{"formula": "InAuNi2", "sg": "P6mm, no. 183", "xc": "HSE06 hybrid DFT", "theoretical bandgap energy [eV]": 0.00}
{"formula": "(001)-oriented In3Au4Pd2 surface", "sg": "C2/c, no. 15", "case": "film 5.1 angstroms in thickness", "xc": "HSE06 hybrid DFT", "theoretical bandgap energy [eV]": 0.00}
{"formula": "Co2TaB4", "sg": "Immm, no. 71", "xc": "DFT-LDA", "theoretical bandgap energy [eV]": 0.00}
{"formula": "CuAg2Mg", "sg": "I4/mmm, no. 139", "xc": "r2SCAN meta-GGA", "theoretical bandgap energy [eV]": 0.00}
{"formula": "(11-20)-oriented InCu2Ag2 surface", "sg": "R-3m, no. 166", "case": "film 10.1 angstroms in thickness", "xc": "r²SCAN+D4", "theoretical bandgap energy [eV]": 0.00}
{"formula": "Cu2CdGeSSe3", "sg": "Cm", "xc": "HSE06 hybrid DFT", "theoretical bandgap energy [eV]": 1.07}
{"formula": "BiMg2Li2As", "sg": "P-4m2, no. 115", "xc": "DD-r²SCANH", "theoretical bandgap energy [eV]": 1.35}
{"formula": "AlAu4Ti3", "sg": "I4/mmm, no. 139", "xc": "HSE06 hybrid DFT", "theoretical bandgap energy [eV]": 0.00}